KGa<sub>2</sub>Cl<sub>7</sub> (Pna2<sub>1</sub>); r²SCAN+rVV10; nearest neighbours (Ga–Cl) 2.15 Å; nearest neighbours (K–Cl) 3.17 Å
Ce<sub>2</sub>Cl<sub>5</sub>F<sub>2</sub> (Cmmm); r²SCAN+U; mean Bader basin volume (Ce) 17.7 Å³; mean Bader basin volume (Cl) 32.8 Å³; mean Bader basin volume (F) 18.0 Å³
HgC<sub>3</sub>NH<sub>4</sub>Br<sub>2</sub> (P-1); r²SCAN+rVV10; hole mass (at 10° from a) 0.77 m_e; hole mass (at 10° from [111]) 1.2 m_e; hole mass (at 14° from [01−1]) 8.7 m_e
cubic potassium magnesium chloride; r²SCAN; electron effective mass 0.39 electron masses
Eu<sub>2</sub>MgReO<sub>6</sub> (P2<sub>1</sub>/c); r²SCAN; plasma frequency 0.63 eV; rms Fermi velocity 0.54 ×10⁵ m/s; resistivity times mean free path 74.2 ×10⁻¹⁶ Ω m²; lowest plasma frequency 0.54 eV; highest plasma frequency 0.68 eV; resistivity times mean free path along best axis 65.8 ×10⁻¹⁶ Ω m²
SrCaCuGa (Amm2); r²SCAN; computed band gap 0.00 eV
Sc<sub>6</sub>IrSb<sub>2</sub> (P-62m); r²SCAN; magnetic moment 0.35 μB per atom
C4H10Cu2I2N2 (C2/c); r²SCAN+rVV10 shifted to the HSE06 gap; refractive index at long wavelengths 1.89; electronic permittivity 3.56; refractive index at 589 nm 1.93; birefringence at long wavelengths 0.081; birefringence at 589 nm 0.091; Abbe number 28
Sr<sub>2</sub>CaPt<sub>4</sub>Sb<sub>3</sub> (P-4m2); r²SCAN; field gradient Vzz (Sr) 1.82 ×10²¹ V/m²; field gradient's asymmetry (Sr) 0.23; quadrupole coupling size (Sr) 13.4 MHz; highest NQR line (Sr) 2.23 MHz; field gradient Vzz (Ca) 2.80 ×10²¹ V/m²; field gradient's asymmetry (Ca) 0.00
Mg2Ga (Pnma); r²SCAN; interband ε2 (3 eV) 11; interband ε2 (5 eV) 1.9
MgAu<sub>3</sub>Ge (P-1); r²SCAN; volume 17.8 Å³ per atom
TiTa<sub>2</sub>Fe<sub>8</sub>Al (P3m1); r²SCAN; states at the Fermi level 0.64 per eV per atom
Mg<sub>16</sub>ZrAl<sub>12</sub> (R3m); r²SCAN; nearest neighbours (Al–Al) 2.65 Å; nearest neighbours (Mg–Al) 2.82 Å; nearest neighbours (Mg–Mg) 3.01 Å; nearest neighbours (Mg–Zr) 3.02 Å
CsFeS2 (Immm); r²SCAN+rVV10; field gradient Vzz (Cs) 6.51 ×10²¹ V/m²; field gradient's asymmetry (Cs) 0.12; quadrupole coupling size (Cs) 0.540 MHz; highest NQR line (Cs) 0.116 MHz; field gradient Vzz (Fe) -2.05 ×10²¹ V/m²; field gradient's asymmetry (Fe) 0.18
CsEuVS<sub>4</sub> (P2<sub>1</sub>/m); r²SCAN+rVV10; effective density of valence states at 300 K 1.5e+21 per cm³; distance to the next valence band of its spin 0.00 eV; distance to the valence top of the other spin 1.50 eV
Li<sub>2</sub>ZnSn (Fm-3m); r²SCAN; nearest neighbours (Li–Sn) 2.79 Å; nearest neighbours (Li–Zn) 2.79 Å
Sr<sub>2</sub>Pt<sub>6</sub>AlP (R-3m); r²SCAN; mean Bader basin volume (Sr) 19.1 Å³; mean Bader basin volume (Pt) 24.4 Å³; mean Bader basin volume (Al) 5.6 Å³; mean Bader basin volume (P) 13.1 Å³
Y2Fe3Ge5 (Ibam); r²SCAN; log moment slope with log volume 2.03; hydrostatic bulk modulus 97.0 GPa
La2CuAl7 (P-4m2); r²SCAN; width of hyperbolic range 0.00 eV; mean interband ε2 from 800 to 2500 nm 47
BaZn<sub>2</sub>Al<sub>2</sub> (I4/mmm); r²SCAN; interband ε2 (3 eV) 14; interband ε2 (5 eV) 5.5
KGaGeO4 (P31c); r²SCAN; quadrupole coupling size (Ga) 8.09 MHz; highest NQR line (Ga) 4.04 MHz; field gradient Vzz (Ge) 1.11 ×10²¹ V/m²; field gradient's asymmetry (Ge) 0.00; quadrupole coupling size (Ge) 5.27 MHz; highest NQR line (Ge) 0.879 MHz
ZnTiSn(PO<sub>4</sub>)<sub>3</sub> (R3c); r²SCAN+U; computed band gap 1.26 eV
CsAu<sub>2</sub>AsS<sub>4</sub> (I222); r²SCAN+rVV10 shifted to the HSE06 gap; refractive index at long wavelengths 2.36; electronic permittivity 5.57; refractive index at 589 nm 2.55; birefringence at long wavelengths 0.197; birefringence at 589 nm 0.219; onset of direct absorption at 1 per μm 2.67 eV
LiBaDyTe<sub>3</sub> (Cmcm); r²SCAN+rVV10; nearest neighbours (Li–Te) 2.72 Å; nearest neighbours (Dy–Te) 3.05 Å; nearest neighbours (Ba–Te) 3.46 Å
CrTi<sub>2</sub>(PO<sub>4</sub>)<sub>3</sub> (C2/c); r²SCAN+U; mean Bader charge (Cr) 1.59 e; mean Bader charge (Ti) 2.34 e; mean Bader charge (P) 3.91 e; mean Bader charge (O) -1.50 e
Zr6NiSb2 (P-62m); r²SCAN; nearest neighbours (Zr–Ni) 2.62 Å; nearest neighbours (Zr–Sb) 3.00 Å
V<sub>2</sub>CoIr<sub>9</sub> (P4/mmm); r²SCAN; largest spin moment within a sphere 2.12 μB
Ba<sub>3</sub>Au<sub>4</sub>Ge<sub>4</sub> (Immm); r²SCAN; computed band gap with spin-orbit coupling 0.00 eV
Sc<sub>2</sub>MgCSb (P4/mmm); r²SCAN; computed band gap 0.00 eV
TaVRu<sub>2</sub>Sb<sub>2</sub> (Pm); r²SCAN; distance to the next valence band 0.00 eV
Ba<sub>3</sub>MnNb<sub>2</sub>O<sub>9</sub> (barium manganese niobate) (P-3m1); r²SCAN+U; mean Bader basin volume (Ba) 21.8 Å³; mean Bader basin volume (Mn) 9.5 Å³; mean Bader basin volume (Nb) 8.9 Å³; mean Bader basin volume (O) 13.1 Å³
ScHf<sub>3</sub>Zn<sub>4</sub> (Pmmm); r²SCAN; nearest neighbours (Hf–Zn) 2.85 Å; nearest neighbours (Sc–Zn) 2.85 Å